Computed values

Task: estimate the r2SCAN+rVV10//rev-vdW-DF2 result for O₃ on Ru(101̄5) precovered with 1.8 ethylbenzene molecules per nm² (1.69 nm² cell, PhEt: ethylbenzene) (remark: the same calculation in rev-vdW-DF2 missed its lab check on clean surfaces; includes a transfer of charge that depends on the cell, and is probably overstated; an adsorbed state may be short-lived; only a state on top of the layer, and a chemisorbed one may have been missed; it may split as it lands).
Answer: surface binding energy of the adsorbate, E_b (negative if bound) -1.30 eV